DFT results

1. 4H-SiC, iron on the silicon site, 4H polytype, charge +2, spin 1, on the hexagonal site of Si, about C3v symmetry, nucleus: C with 4 Si at 1.87 to 1.90 Å, 3.61 Å from the atom with the most spin, mean of 9 alike: PBEsol on HSE06 geometries (remark: may be spin-contaminated) isotropic ¹³C hyperfine coupling constant 0.96 MHz, anisotropic ¹³C HFC A_aniso (A∥ = A_iso + 2A_aniso) 0.68 MHz, atomic spin population (Voronoi partitioning) 0.005 electrons